formula	space group	case	experiment	functional	remark	result
ordered ZnS₀.₆₂₅Se₀.₃₇₅	P3m1	-	-	SCAN	-	calculated E_g (direct) 2.075 eV
CNb₂	P3̄m1	at 6 GPa	-	PBE	-	DOS near E_F (about ±0.2 eV) 0.458 states/eV per atom; average v_F 3.019 10⁵ m/s; basal-plane Drude plasma energy ħω_p 3.076 eV; direction-averaged ρλ 20.60 10⁻¹⁶ Ω m²; in-plane ρλ product 20.78 10⁻¹⁶ Ω m²; ρ_0λ along c 20.25 10⁻¹⁶ Ω m²
ideal beta-cristobalite GeO2	Fd-3m	-	GeO2 (rutile, P42/mnm): band gap = 4.68 eV	HSE06@PBE	-	calculated E_g (direct) 4.489 eV
Ba₂BiO₆Ta	I4/m	-	-	LDA	doubtful	shortest Ba nearest-neighbour distance 2.703 angstrom